Q: What does DFT-r2SCAN give for cleavage on the (001) plane of Ni-Al compound NiAl₃ (Pnma, #62) (cementite-type structure, axes c < a < b, cut between atomic planes 1.10 Å apart, with Al outermost on both sides)?
A: The number of broken bonds per unit area is 41.6 per nm² and the elastic stiffness C′_33 (x′_3 along the plane normal) is 201 GPa.

Q: What does DFT-r2SCAN give for cleavage on the (101) plane of hafnium oxide (HfO₂) (P2₁/c, #14) (baddeleyite-type, setting with a < b < c and β = 100°, cut at an interlayer spacing of 1.10 Å, O termination on both faces)?
A: The number of broken bonds per unit area is 24.3 per nm² and the elastic stiffness C′_33 (x′_3 along the plane normal) is 361 GPa.